Simulation summary

According to r2SCAN+rVV10//rev-vdW-DF2, CH3N(C)CH3* dissociation to CH3N(C)CH2* + H* at the (0001) surface of ruthenium (remark: the same calculation in rev-vdW-DF2 missed its lab check) has an activation barrier from the adsorbed reactant of 0.83 eV.

At the rev-vdW-DF2 level, the surface reaction CH3NCH_ads → CH3NC_ads + H_ads on RhAl(110), Al/Rh termination (remark: this method missed its lab check; a much lower path may exist) shows an activation barrier from the adsorbed reactant of 1.09 eV.

At the RPBE//rev-vdW-DF2 level, Mo(CH2CHCH2)2* dissociation to Mo(CH2CHCH2)(CH2CHCH)* + H* at the (110) surface of molybdenum shows an activation barrier from the adsorbed reactant of 0.66 eV.

At the optB88-vdW//rev-vdW-DF2 level, (CH3)3CNH* → (CH3)3CN* + H* on the Mo/Si-terminated (110) surface of tetragonal MoSi2 (remark: the same calculation in rev-vdW-DF2 missed its lab check) shows an activation barrier from the adsorbed reactant of 0.71 eV.

At the RPBE//rev-vdW-DF2 level, the reaction Al(acac)(CH3)2* → Al(acac)(CH3)* + CH3* on Rh(111) (acac: acetylacetonate) (remark: a bond is so stretched that an adsorbate may be little more than its pieces; the reactant is unbound in this method, so this means little) shows an activation barrier from the adsorbed reactant of 0.03 eV.

At the RPBE//rev-vdW-DF2 level, the dissociation of adsorbed CH2NH into adsorbed CHNH and H on Si/Ti-terminated C54 TiSi2(131) (a < b < c setting) shows an activation barrier from the adsorbed reactant of 0.73 eV and an energy of the transition state relative to the gas-phase reactant of -0.75 eV.

According to rev-vdW-DF2, the reaction IrF* → Ir* + F* on Ir(211) precovered with 7.3 CO per nm² (1.09 nm² cell) (remark: this method missed its lab check on clean surfaces' barriers; the layer rearranges into a higher form than its reference, and a lower one may exist; the layer has a lower arrangement that the search missed) has an activation barrier from the adsorbed reactant of 0.83 eV.

According to optB88-vdW//rev-vdW-DF2, the reaction BN* → B* + N* on Al/Co-terminated CoAl(110) (remark: the same calculation in rev-vdW-DF2 missed its lab check) has an activation barrier from the adsorbed reactant of 1.50 eV.